## trigonal W2Se3Te (space group P-3m1), P-3m1 configuration, 24% heteroatomic pairs
PET-OMAD-S+D3(BJ) (machine-learned potential) results
V/N: 19.8 Å³ per atom